DFT results

## InSbTe<sub>3</sub>, 2D sheet, uniaxially strained by +1% along a shortest lattice vector
DFT-PBE results
remark: doubtful
E<sub>vac</sub> − E<sub>VBM</sub>: 4.93 eV

## As<sub>6</sub>SSe<sub>4</sub>Te<sub>4</sub>, 2D sheet
LAK results
remark: doubtful
E<sub>vac</sub> − E<sub>VBM</sub>: 5.32 eV

## molybdenum(IV) selenide, 2D sheet
optB86b-vdW results
E<sub>vac</sub> − E<sub>VBM</sub>: 5.49 eV

## BiSbSe3, sheet
DFT-PBE results
E<sub>vac</sub> − E<sub>VBM</sub>: 5.47 eV

## BN, sheet, +0.75% biaxial strain in its plane
DFT (LDA) results
E<sub>vac</sub> − E<sub>VBM</sub>: 6.25 eV

## ZnSn<sub>5</sub>O<sub>6</sub>, 2D sheet
DFT-PBEsol results
remark: doubtful
E<sub>vac</sub> − E<sub>VBM</sub>: 5.16 eV

## MnBi2S4, sheet, -1% biaxial strain in its plane
DFT-PBEsol results
E<sub>vac</sub> − E<sub>VBM</sub>: 5.44 eV

## tungsten(IV) selenide, 2D sheet
PBE+SOC results
E<sub>vac</sub> − E<sub>VBM</sub>: 4.84 eV

## Ti2S3Se, sheet, -1% uniaxial strain along a shortest lattice vector
DFT (LDA) results
E<sub>vac</sub> − E<sub>VBM</sub>: 6.22 eV

## GeSb<sub>2</sub>Se<sub>2</sub>Te<sub>2</sub>, 2D sheet, -1% in-plane uniaxial strain perpendicular to the shortest lattice vector
rVV10 results
remark: doubtful
E<sub>vac</sub> − E<sub>VBM</sub>: 4.53 eV

## Bi<sub>2</sub>SbAsSe<sub>3</sub>Te<sub>3</sub>, 2D sheet
DFT-PBEsol results
remark: doubtful
E<sub>vac</sub> − E<sub>VBM</sub>: 5.47 eV

## SnSiSSe<sub>3</sub>, 2D sheet, in-plane strain: -1.2%, biaxial
DFT (r2SCAN) results
remark: doubtful
E<sub>vac</sub> − E<sub>VBM</sub>: 5.73 eV

## Hf2SSe3, sheet, +6% biaxial strain in its plane
DFT-PBE results
E<sub>vac</sub> − E<sub>VBM</sub>: 6.14 eV

## MoS2, sheet, on the lattice of MoSe2
HSE03 results
E<sub>vac</sub> − E<sub>VBM</sub>: 6.05 eV

## Sn<sub>3</sub>MgO<sub>4</sub>, 2D sheet, in-plane strain: +1.5%, biaxial
DFT-PBEsol results
remark: doubtful
E<sub>vac</sub> − E<sub>VBM</sub>: 4.69 eV

## tungsten(IV) telluride, 2D sheet
HSE06@PBE results
E<sub>vac</sub> − E<sub>VBM</sub>: 4.78 eV